BiSb₂GaTe₆ (No. 1), Se replacing Te (SeTe) (site 2 of 6), sublattice concentration 1/18 by rVV10 (remark: doubtful: the cells may differ in a second way, such as a distortion that only some of them made, so their differences needn't come from the stated change) → cell length a 4.357 Å, cell parameter along the b axis 7.540 Å, lattice parameter c 10.56 Å, avg. dopant–NN distance 2.499 Å, ΔV_atom/V_atom 1.040 %